Simulation summary

According to HSE06, Cd₅HgS₃Te₂Se [Pm, #6] (remark: doubtful: it includes the strain energy of another functional's geometry) has an energy of mixing from Cd5HgS3Te3 and Cd5HgS3Se3 in the Pm structure of 2.728 meV/atom.